Computed values

wurtzite-phase Al0.86B0.14N (0001) layer between two grounded Ta-terminated TaN (111) contacts, 8 cation planes thick, ordered alloy with zigzag chains of the rarer cation, rock-salt TaN strained to fit the film, single domain, at the interface that the polarization points away from | r²SCAN+rVV10 (remark: not checked against measurements; an interface reacted) | N(film)–Ta(electrode) contacts per unit interface area 21.5 per nm² | d_min(N_film–Ta_electrode) 2.11 Å | ⟨d⟩ of N(film)–Ta(electrode) contacts 2.37 Å | Al(film)–Ta(electrode) contacts per unit interface area 25.1 per nm² | d_min(Al_film–Ta_electrode) 2.69 Å | ⟨d⟩ of Al(film)–Ta(electrode) contacts 3.02 Å